Q: What does PBE0-D3(BJ)//ωB97X-D3(BJ) give for the gas-phase conversion of Pt(NH2)3F3 to Pt(NH2)4F2 via protonolysis by NH3 with release of HF (remark: the same calculation in ωB97M-V missed its lab check on activation energies; spin-contaminated; part of the path wasn't followed, so the barrier may be higher)?
A: The activation enthalpy at 298 K (from separated reactants, singlet path) is 56.7 kJ/mol.

Q: What does ωB97M-V//ωB97X-D3(BJ) give for the gas-phase conversion of MoO2F2 to MoO2(OOH)F via protonolysis by H2O2 with release of HF (remark: this method missed its lab check on activation energies)?
A: The activation enthalpy at 298 K (from separated reactants, singlet path) is 24.5 kJ/mol.